Computed values

- tetragonal O2Si in P41212, No. 92, at 4 GPa: BKS (force field) ΔH relative to P63/mmc -135.4 meV atom⁻¹
- CuO in P63mc, at 2.5 GPa: MACE-MPA-0 (machine-learned potential) ΔH relative to P63/mmc -99.95 meV atom⁻¹
- zinc-blende GaN in F-43m, at 1.5 GPa: rVV10 ΔH relative to P63/mmc -417.0 meV atom⁻¹
- hexagonal HfN in P63mc, No. 186, at 5 GPa: PET-MAD-S 1.6 (machine-learned potential) ΔH relative to P63/mmc 399.4 meV atom⁻¹
- hexagonal IRb in P63/mmc, No. 194, at 1 GPa, started as wurtzite: TPSS (remark: doubtful: it includes the strain energy of another functional's geometry) ΔH relative to P63/mmc 79.17 meV atom⁻¹